Computed values

When tetragonal chromium phosphide Cr<sub>3</sub>P (I-4, no. 82) is calculated with PBE (remark: doubtful: the average over energy may be far from the value at the Fermi level itself, and can even change the other way), the density of states within about 0.4 eV of the Fermi level is 1.004 states/eV per atom.
We ran LDA on tetragonal TlAlBi<sub>2</sub> intermetallic (P4/mmm, no. 123) and found that its density of states within about 0.2 eV of the Fermi level is 0.476 states/eV per atom.